Computed values

| crystal | space group | system | theory | work function Φ [eV] | experimental value |
|---|---|---|---|---|---|
| VO2(B) | C2/m | (001) surface | r²SCAN | 5.1 | VO2 (P21/c): work function 4.81 eV |
| intermetallic MgNi (212) surface | #123 | spin-unpolarized | r²SCAN | 3.8 | - |
| β-V2N | P-31m | (10-11) surface | r²SCAN | 3.4 | - |
| Y3In2Te6 | R-3m | (0001) surface | r2SCAN+rVV10 | 6.1 | - |
| intermetallic W3Mo (211) surface | #223 | - | r²SCAN | 4.4 | - |
| thorium tin nitride (ThSn2N) | #129 | (102) slab | r²SCAN | 3.6 | - |
| Rb2GeH2 | P-1 | (012) surface | r²SCAN | 2.1 | - |
| bismuth indium telluride (BiInTe2) | #166 | (10-14) slab | r2SCAN+rVV10 | 4.0 | - |
| Ni4SiB (112) surface | #125 | spin-unpolarized | r²SCAN | 4.9 | - |
| Si27As4 (100) surface | #217 | - | r²SCAN | 4.8 | - |
| MoRuGe | F-43m | (210) surface | r²SCAN | 4.4 | - |
| intermetallic HfTi2Nb3 (110) surface | #65 | - | GGA-PBEsol | 3.8 | - |